rhombohedral Bi2Se3, Co replacing Bi by r²SCAN+rVV10 (remark: this charge state isn't settled) → d_NN(Co–Se) at q = 0 2.45 Å, Co off-site displacement, q = 0 0.34 Å
Co on Mo's site beside a vacancy of Se in free-standing monolayer 2H-MoSe2 by HSE06 (remark: such sites, shapes and spins missed their lab check) → minimum Co–Se distance for defect charge -2 2.23 Å, net atomic charge of Co from Bader analysis, charge state -2 0.38 e